Within r2SCAN+rVV10, polar orthorhombic (Pca21) ZrO2 with Sr on 3.12% of the cation sites and compensating vacancies on 1.56% of the O sites ((001) film at -2% biaxial strain, one quasi-random Zr31SrO63 cell, single domain, axis 1 the long one and 3 along the polarization as counted from fluorite) (remark: functionals disagree widely) is found to have a clamped-ion piezoelectric constant e33 of 0.64 C m⁻² and an internal-relaxation part of the piezoelectric stress coefficient e33 of -1.69 C m⁻².